Computed values

| formula | space group | method | self-trapping energy EST for electrons [eV] | electron polaron level below the CBM [eV] | Ti-centered electron polaron level depth [eV] |
|---|---|---|---|---|---|
| CaLi2O4Ti | I-42m | r2SCAN | 0.97 | 2.17 | 2.17 |